Computed values

Crystal & Case & Functional & Remark & Result \\
\hline
B segregated to the coincidence interface between Ru(0001) and Si-terminated 3C-SiC(111) & 0.76 nm² of interface per solute atom, surface cell ratio 4:3, relative rotation 30°, residual SiC strain 1.4% / 1.4% & RPBE & the same calculation in r2SCAN missed its lab check; an idealized interface, with no sites tried inside the SiC; a lower, rearranged form isn't counted; includes a transfer of charge that parted faces wouldn't have & Rice-Wang change in the work of separation per solute atom (negative if embrittling) (solute on the SiC fracture surface) -0.24 eV \\
low-density a-InGaZnO$_4$ model with ρ = 4.75 g·cm⁻³ & O atom (bonded to 2 In and 1 Zn; 2.41 Å from the defect) at an O vacancy holding one H (charge -1; as H on metal; the missing O was bonded to 3 In; nearest metals In at 2.0 Å, In at 2.6 Å, In at 2.9 Å, Zn at 3.1 Å and In at 3.6 Å) & r²SCAN & such values missed their lab check; a learned potential made the glass; metals trap two of the electrons, and in HSE06 such forms are almost never as stable as charge +1 & quadrupole coupling C_Q of ¹⁷O 5.92 MHz; field-gradient asymmetry η 0.42 \\
nonpolar orthorhombic Pbcn Hf$_{0.5}$Zr$_{0.5}$O$_2$ co-doped with 6.25% La on the cation sublattice and 3.12% F on the anion sublattice & 0 GPa, Hf$_{15}$Zr$_{15}$La$_2$O$_{62}$F$_2$ quasirandom supercell, single configuration & r²SCAN & not checked against measurements & shortest edge of the pseudocubic cell 5.012 Å; middle edge of the pseudocubic cell 5.248 Å; longest edge of the pseudocubic cell 5.747 Å \\
Al,Ti-codoped polar orthorhombic (Pca2_1) HfO$_2$ with Al on 12.5% and Ti on 6.25% of the cation sites and compensating vacancies on 3.12% of the O sites & σ = 0, Hf$_{26}$Al$_4$Ti$_2$O$_{62}$ SQS (one configuration), monodomain, direction 1 = longest axis, direction 3 = +P defined from the fluorite structure & HSE & not checked against measurements; the polar phase is strongly distorted & piezoelectric constant e33 -2.16 C/m²; piezoelectric constant e31 -2.63 C/m²; piezoelectric constant e32 -1.46 C/m²; piezoelectric constant e15 -0.35 C/m²; piezoelectric constant e24 0.88 C/m² \\
a shorted capacitor of tetragonal (P4mm) PbTiO3 (001) between SrO-ended SrRuO3(001) electrodes & 17 cation planes thick, ending in TiO2, at -2% biaxial strain, cubic perovskite SrRuO3 strained to fit the film, abrupt single-domain model & r2SCAN+rVV10 & not checked against measurements; carriers spilled into the film in r2SCAN+rVV10, so barriers and fields reflect a pinned band edge, not the interface & out-of-plane zero-field polarization of the structure in the film's middle 75.4 μC/cm² \\
interfacial Cu in the Rh(111)/SiO$_2$(0001) coincidence interface (crystalline SiO$_2$, α-quartz structure, O-terminated) & solute replacing the most open Rh atom, one per 0.81 nm², 13:4 surface-cell coincidence, 13.9° rotation, strain on SiO$_2$ -1.5% and -1.5% & r²SCAN & not checked against measurements; an idealized interface, with no sites tried inside the SiO2 & segregation energy from a substitutional site in bulk Rh (negative if bound) -0.55 eV \\
gas-phase dissociation GaMe2(nPr) → GaMe2 + nPr & - & ωB97M-V//ωB97X-D3(BJ) & not checked against measurements & bond dissociation energy at 0 K 3.05 eV \\
Ru(0001) with 1 ML of H in fcc sites & O atom (in C9H24NO3Si, which has no bond to the surface; bonded to C and Si; one of 3 alike) of reacted (3-aminopropyl)triethoxysilane (turned into C9H24NO3Si (with H from the slab, with no bond to the surface)), at a coverage of 0.63/nm² & RPBE ΔSCF on r2SCAN+rVV10 geometries & not checked against measurements; other products may be lower; the hole is probably overscreened in this small cell & core-level O 1s binding-energy shift (relative to O bonded to C and Si in gaseous APTES, after adding the adsorbate-free surface's work function) 1.09 eV \\
adatom-bearing Rh(111) & reaction Rh* + Hacac(g) → Rh(acac)(g) + 0.5 H2(g) at the added Rh atom (originally bonded to 3 Rh), 1.55 nm² slab cell & RPBE//r2SCAN+rVV10 & not checked against measurements; another spin state is close in energy; its electronic state is in doubt; r2SCAN+rVV10's magnetism here may be an artefact & overall reaction energy per atom removed 2.17 eV \\
TiN(111), with a full layer of O in the places of the next N, and H on one O in three & reaction O-H* + WF6 → O-WF5* + HF, 0.93 nm² cell, gas at 10 Pa & transition-state theory on r2SCAN+rVV10 & not checked against measurements & Arrhenius activation energy of desorption of the gaseous product (250 °C) 0.20 eV; log10 of the prefactor of desorption of the gaseous product in s⁻¹ (250 °C) 14.2; log10 of the rate constant of desorption of the gaseous product in s⁻¹ (250 °C) 12.3 \\
p(2×2) asymmetric-dimer reconstruction of clean Si(100) & surface Si atom (bonded to 3 Si, and to O of the adsorbate; 0.4 Å below the adsorbate-free surface's top heavy atom) beside intact adsorbed W(CO)6, at a coverage of 0.85/nm² & r2SCAN on r2SCAN+rVV10 geometries & at best metastable, as a reacted form is lower & Bader charge of Si (ground state) 0.13 e; Bader charge of Si (with the core hole, counting its charge) -0.59 e \\
the reaction SiF2* → SiF* + F* on W(110) & - & harmonic transition-state theory on rev-vdW-DF2 & this method missed its lab check on barriers & log10 of the forward rate constant in s⁻¹ (200 °C) 10.7; log10 of the forward rate constant in s⁻¹ (300 °C) 11.0; log10 of the forward rate constant in s⁻¹ (400 °C) 11.2; log10 of the backward rate constant in s⁻¹ (300 °C, per site at unit coverages) 7.4; log10 of the reaction probability per collision from the gas (300 °C) 0.0 \\
clean AlN(10$\bar{1}$0) surface & etch step ClF3(g) → ClF (on 1 N) + 2 F (each on 1 Al) (ClF3 breaking its Cl-F bond), A$_{cell}$ = 0.93 nm² & r2SCAN+rVV10 & - & highest occupied level of the slab (before the step, relative to vacuum) -5.85 eV; lowest unoccupied level of the slab (before the step, relative to vacuum) -2.73 eV; change in the cell's outward dipole (with the products adsorbed, from the surface before the step) -0.88 e Å \\
the gas-phase dissociation ZrF2(OH)⁻ → ZrF(OH) + F⁻ & - & ωB97M-V//ωB97X-D3(BJ) & not checked against measurements; a ground state's spin is unsure & dissociation energy at 0 K 4.36 eV \\
HfO$_2$ (amorphous, 6.7 surface F per nm²) & C atom (bonded to 2 C and N) of intact adsorbed aniline, at a coverage of 0.84/nm² & r2SCAN+rVV10 & one small patch, and a learned potential made the glass; the surface is metastable, as it has a lower form & shortest bond length C-C 1.39 Å; longest bond length C-C 1.40 Å; bond length C-N 1.44 Å; height above the adsorbate-free surface's top heavy atom -0.4 Å \\
Ruddlesden-Popper Sr4Ti3O10 with 1 Zr for Ti in 2 formula units & stress-free, space group C2/m, the ideal Ruddlesden-Popper cell's axes a ≤ b & GGA-PBEsol & the same calculation in r2SCAN+rVV10 missed its lab check & soft-mode frequency along a 70 cm-1; soft-mode frequency along b 70 cm-1; soft-mode frequency along c 122 cm-1; soft-mode share of the ionic permittivity along a 0.30; soft-mode share of the ionic permittivity along b 0.42; soft-mode share of the ionic permittivity along c 0.28 \\